DFT (PBEsol) gives neutral Vac(Sr) (next to 4 Ge, 4 Mg and 1 Si) in ordered SrMgSi0.5Ge0.5 in P4mm (24-atom cell, from the pure elements) an energy of formation of 2.57 eV. PET-MAD-S 1.6 (machine-learned potential) gives neutral Vac(Se) in CdZn2S2Se in R3m (24-atom cell, from the pure elements) an energy of formation of 1.84 eV. AM05 predicts that neutral Vac(Cu) (site 2 of 4) in Au3Cu4InSn8 in P3m1 (48-atom cell, from the pure elements) (remark: doubtful: it includes the strain energy of another functional's geometry) has an energy of formation of 0.24 eV. SCAN+rVV10 gives a neutral Ge vacancy (site 2 of 3) in IrGe2 in C2/m (36-atom cell, Ge-rich) (remark: doubtful: it includes the strain energy of another functional's geometry) an energy of formation of 2.10 eV. DFT (r2SCAN) predicts that a neutral In interstitial in In3Ga3AlSb7 in Cm (42-atom cell, from the pure elements) (remark: doubtful) has an energy of formation of 1.78 eV. hybrid DFT (HSE06) predicts that neutral Vac(Ag) in Ba2AgCu in P-1 (32-atom cell, from the pure elements) (remark: doubtful: it includes the strain energy of another functional's geometry) has an energy of formation of 0.72 eV. SG4 predicts that neutral H(i) in Sr2MgIr4Ge3 in P-4m2 (30-atom cell, from the pure elements) (remark: doubtful: it includes the strain energy of another functional's geometry) has an energy of formation of -0.06 eV. DFT (PBEsol) gives a neutral Te-on-Se antisite (site 5 of 5) in Cd4Hg2Se5Te in Cm (36-atom cell, from the pure elements) an energy of formation of 0.38 eV. DFT (r2SCAN) gives a neutral Co vacancy (next to 3 Al and 9 Co) in Co5Al in P-62m (36-atom cell, Al-rich) an energy of formation of 1.44 eV. DFT (PBEsol) predicts that neutral Vac(Ge) (site 2 of 3) in Si2CGe in Pmm2 (48-atom cell, from the pure elements) has an energy of formation of -1.24 eV. DFT (PBEsol) predicts that neutral H(i) in YPd7Si2 in I4/mmm (30-atom cell, from the pure elements) has an energy of formation of -0.08 eV. DFT (LDA) gives neutral Vac(Ni) in ScNi4Ga in F-43m (24-atom cell, from the pure elements) (remark: doubtful: it includes the strain energy of another functional's geometry) an energy of formation of 1.69 eV. BLYP predicts that neutral Vac(Cu) (site 3 of 3) in NiCu3 in C2/m (32-atom cell, Cu-rich) (remark: doubtful: it includes the strain energy of another functional's geometry) has an energy of formation of 0.37 eV. DFT (PBEsol) predicts that neutral Vac(Ir) (8-fold site) in La3Ir3Ga2 in P21/m (32-atom cell, from the pure elements) has an energy of formation of 1.23 eV. PET-OMat-S (machine-learned potential) gives a neutral H interstitial in RbK3Na2As2 in P3m1 (32-atom cell, from the pure elements) an energy of formation of 0.19 eV. r²SCAN+rVV10 gives neutral Se(Pb) (site 2 of 2) in MgPb2Sn2Se5 in Imm2 (30-atom cell, from the pure elements) an energy of formation of 2.14 eV. DFT (r2SCAN) gives neutral Rh(Ga) in RhPdZnGa in P4mm (32-atom cell, from the pure elements) an energy of formation of 1.51 eV. hybrid DFT (HSE06) gives neutral Vac(Ni) in CaNi2Ga2 in I4/mmm (25-atom cell, from the pure elements) (remark: doubtful: it includes the strain energy of another functional's geometry) an energy of formation of 0.76 eV. DFT (r2SCAN) gives neutral Pb(Th) in Rb2ThPbS4 in P2/m (32-atom cell, from the pure elements) an energy of formation of 7.04 eV. r²SCAN+D3(BJ) gives neutral Vac(Ga) (site 2 of 4) in La2Au3Ga5 in P-4m2 (30-atom cell, from the pure elements) (remark: doubtful: it includes the strain energy of another functional's geometry) an energy of formation of 0.97 eV. DFT (r2SCAN) predicts that neutral Vac(Al) (next to 8 Al and 4 Ta) in Ta4Al5 in I4/mmm (27-atom cell, Ta-rich) has an energy of formation of 1.41 eV. hybrid DFT (HSE06) predicts that neutral Sb(In) in ordered In0.5Al0.5P0.5Sb0.5 in P3m1 (36-atom cell, from the pure elements) (remark: doubtful: it includes the strain energy of another functional's geometry) has an energy of formation of 1.49 eV. DFT (PBEsol) predicts that neutral Vac(S) in Tl6SBr4 in P4/mnc (44-atom cell, from the pure elements) has an energy of formation of 2.29 eV. r²SCAN+rVV10 gives a neutral Mo-on-V antisite (next to 6 S) in Mo2V2S7Se in P3m1 (36-atom cell, from the pure elements) (remark: doubtful: it includes the strain energy of another functional's geometry) an energy of formation of 0.53 eV. DFT (PBEsol) predicts that a neutral Cu vacancy (site 3 of 4) in PtPd2Cu9 in P4/mmm (48-atom cell, from the pure elements) has an energy of formation of 1.44 eV. r²SCAN+rVV10 gives a neutral P vacancy (site 1 of 2) in In8P5As2Sb in Amm2 (32-atom cell, from the pure elements) (remark: doubtful) an energy of formation of 2.75 eV. DFT (r2SCAN) predicts that neutral N(i) in Ca2IrPt3Si4 in P-4m2 (30-atom cell, from the pure elements) has an energy of formation of 0.99 eV. r²SCAN+D4 predicts that a neutral Se interstitial in Hg3Zn5S5Se3 in P3m1 (48-atom cell, from the pure elements) has an energy of formation of 1.01 eV. DFT (r2SCAN) gives neutral Mo(Ti) in TiMoPd6 in Pmm2 (32-atom cell, from the pure elements) an energy of formation of 2.38 eV. hybrid DFT (HSE06) predicts that neutral C(i) in LaZnAl in C2/m (24-atom cell, from the pure elements) (remark: doubtful: it includes the strain energy of another functional's geometry) has an energy of formation of 1.20 eV. DFT (r2SCAN) gives a neutral Si-on-Pt antisite in Pt4GaSi in P4/mmm (24-atom cell, from the pure elements) an energy of formation of 2.39 eV. r²SCAN+rVV10 gives neutral Vac(W) in WNi3 in I4/mmm (36-atom cell, W-rich) an energy of formation of 1.47 eV.